First-principles data

| Compound | Space group | Theory | Density [g/cm³] | Energy above competing phases [meV/atom] | Cohesive energy [eV/atom] |
|---|---|---|---|---|---|
| BeHgSe₂ | P4₂/m, no. 84 | r2SCAN+rVV10 | 5.68 | 112 | 2.99 |
| Bi₂GeS₅ | P2₁/c, no. 14 | r2SCAN+rVV10 | 5.10 | 28 | 3.47 |